Simulation summary

Sc3Hf2Zr (P21/m, No. 11) | r2SCAN | electric field gradient (EFG) Vzz at zirconium nuclei 5.23 ×10²¹ V/m² | EFG asymmetry parameter η at the Zr site 0.85 | Zr quadrupolar coupling constant CQ (absolute value) 22.2 MHz | highest NQR transition frequency for Zr 6.03 MHz
K2CaMgBr6 (P21/c, No. 14) | r2SCAN+rVV10 | potassium 3p occupation number per atom 6.0 | mean energy of the filled potassium 3p states measured from the valence band edge -11.53 eV | bromine 4p occupation number per atom 5.8 | mean energy of the filled bromine 4p states measured from the valence band edge -0.98 eV
Y6AgS5 (C2/m, No. 12) | r2SCAN | K0 88 GPa
LaCo2Al (R-3m) | r2SCAN with spin–orbit coupling | orbital moment μL of Co for spins parallel to the c axis 0.056 μ_B | orbital moment per Co atom (M ∥ a) 0.076 μ_B
SrMg2FeH8 (P-3m1, No. 164), 57Fe Mössbauer spectrum | r2SCAN | Fe Mössbauer isomer shift with respect to α-iron -0.07 mm/s | electric quadrupole splitting at the iron nucleus 0.05 mm/s | electric field gradient (EFG) Vzz at iron nuclei 0.33 ×10²¹ V/m² | EFG asymmetry parameter η at the Fe site 0.00
pyrite-type MgTe2 | r2SCAN | r2SCAN band gap before spin-orbit correction 1.36 eV
CrB-type PrGa | r2SCAN (remark: 4f levels left out) | theoretical electronic band gap 0.00 eV
Pd8Ge2Se (C2/m, No. 12) | r2SCAN | elastic modulus c11 165 GPa | elastic modulus c12 127 GPa | elastic modulus c13 119 GPa | elastic modulus c22 210 GPa | elastic modulus c23 156 GPa | elastic modulus c33 176 GPa
Cu2CoTeO6 (C2/c, No. 15) | r2SCAN+U | theoretical electronic band gap 0.00 eV
Hf4Zr3Ti (Pmm2, No. 25) | r2SCAN | L* (CIELAB colour) 81 | a* -1 | b* value 4 | chroma C* 4
Fe2NiCu (Pmmm, No. 47) | r2SCAN (remark: metallic, and in good metals electrons carry most of the heat) | bulk modulus divided by modulus of rigidity 2.31 | longitudinal elastic wave velocity (vl) 5.79 km/s | transverse wave speed cT 3.03 km/s | average sound speed v_avg 3.39 km/s | TD 448 K | minimum lattice thermal conductivity 1.3 W m-1 K-1
LaPt2Cu3 (Cmmm, No. 65) | r2SCAN | resistivity × MFP, worst axis 27.8 ×10⁻¹⁶ Ω m²
NiAuSe2 (R-3m, No. 166) | HSE06 | maximum absolute local magnetic moment on Ni (atomic-sphere integration) 1.16 μ_B
TaNb2Al2 (P4/mbm, No. 127) | r2SCAN | small-sphere absorption in water over the 400–700 nm range 13 μm²/μm³ | small-sphere absorption in water over the 700–1350 nm range 5.5 μm²/μm³
NaLa2PaO6 (R3, No. 146) | r2SCAN | hole effective mass in the ab plane 6.8 m_e | hole effective mass along the c axis 9.0 m_e
Y(TeO3)Br (Pnma, No. 62) | r2SCAN | electric field gradient (EFG) Vzz at yttrium nuclei -9.71 ×10²¹ V/m² | EFG asymmetry parameter η at the Y site 0.21 | electric field gradient (EFG) Vzz at tellurium nuclei -45.9 ×10²¹ V/m² | EFG asymmetry parameter η at the Te site 0.32 | electric field gradient (EFG) Vzz at bromine nuclei 7.90 ×10²¹ V/m² | EFG asymmetry parameter η at the Br site 0.06
La6SbSe3S2 (C2/m, No. 12) | r2SCAN+rVV10 | resistivity × MFP, worst axis 26.3 ×10⁻¹⁶ Ω m²
SrPdAl3 (I4mm) | r2SCAN | ε″ (interband, 0.5 eV) 30 | ε″ (interband, 0.75 eV) 31 | ε″ (interband, 1 eV) 43 | ε″ (interband, 1.25 eV) 34 | ε″ (interband, 1.5 eV) 27 | ε″ (interband, 2 eV) 14
BaScGe (P4/nmm, No. 129) | r2SCAN | K0 38 GPa
Sr2Pd3ZnGa4 (P-4m2, No. 115) | r2SCAN | unscreened Drude plasma energy 5.00 eV | minimum principal-axis bare plasma energy ħω_p,min 3.72 eV | first (lowest) plasmon energy 11.86 eV | quasi-static Q_LSPR (−ε1/ε2) at 633 nm 0.85 | αs (opaque sample) 28 % | visible light transmittance of a 10 nm film 33 %
KPb2IrO6 (Pnnm) | r2SCAN | Ir-site μ_spin magnitude (incl. SOC) 0.53 μ_B
SrCaPd2Sn4 (Amm2, No. 38) | r2SCAN | reflectivity (450 nm) 51 % | reflectivity (550 nm) 49 % | reflectivity (633 nm) 47 % | reflectivity (650 nm) 47 %
CrRuO4 (Cmmm, No. 65) | HSE06 | maximum absolute local magnetic moment on Cr (atomic-sphere integration) 2.20 μ_B | maximum absolute local magnetic moment on Ru (atomic-sphere integration) 1.44 μ_B | maximum absolute local magnetic moment on O (atomic-sphere integration) 0.20 μ_B
LaTiN2 (P4/nmm, No. 129) | r2SCAN | unscreened Drude plasma energy 3.64 eV | minimum principal-axis bare plasma energy ħω_p,min 3.38 eV | first (lowest) plasmon energy 2.17 eV | onset of interband transitions 0.42 eV | width of the transparency window above the plasmon 0.00 eV | quasi-static Q_LSPR (−ε1/ε2) at 633 nm 0.53
Nb2V4Co3N3 (C2/c, No. 15) | r2SCAN | plasma frequency 2.04 eV | vF,rms 1.63 ×10⁵ m/s | ρ0λ product 20.5 ×10⁻¹⁶ Ω m² | minimum plasma frequency 1.73 eV | highest plasma frequency ωp in any direction 2.20 eV | ρλ product along the best axis 18.0 ×10⁻¹⁶ Ω m²
Li3Y2ScS6 (C2/m) | r2SCAN | electron effective mass along [010] 0.50 m_e | electron effective mass at 4° from the normal to the bc plane 0.55 m_e | electron effective mass at 4° from the c axis 0.69 m_e
SrCuGa2Si (Imm2) | r2SCAN | resistivity × MFP, worst axis 34.4 ×10⁻¹⁶ Ω m²
Hf4InAlC2 (P-3m1) | r2SCAN | hafnium 5d density of states at the Fermi energy per eV per hafnium atom 0.41 | indium 5s density of states at the Fermi energy per eV per indium atom 0.028 | indium 5p density of states at the Fermi energy per eV per indium atom 0.11 | aluminum 3p density of states at the Fermi energy per eV per aluminum atom 0.13 | carbon 2p density of states at the Fermi energy per eV per carbon atom 0.031
LaZrTi (P4/nmm, No. 129) | r2SCAN | real permittivity ε′ at 633 nm -11 | Im(ε) at 633 nm 25
Na4Sn3F10 (C2/c) | r2SCAN | electron effective mass 2.50 m_e
Sc3Ti (Pmm2, No. 25) | r2SCAN | electric field gradient (EFG) Vzz at titanium nuclei -1.72 ×10²¹ V/m² | EFG asymmetry parameter η at the Ti site 0.68 | Ti quadrupolar coupling constant CQ (absolute value) 10.3 MHz | highest NQR transition frequency for Ti 2.10 MHz
Sr2BiInSe5 (Cmc21) | r2SCAN+rVV10 | selenium 4p occupation number per atom 4.9 | mean energy of the filled selenium 4p states measured from the valence band edge -1.97 eV